Simulation summary

According to DFT-HSE06, Ca4PbGeO8 (Cmmm) (remark: doubtful: the cell and its end members may not have kept one structure) has a mixing energy relative to Ca₂GeO₄ and Ca₂PbO₄ in the I4/mmm structure of 13.88 meV per atom.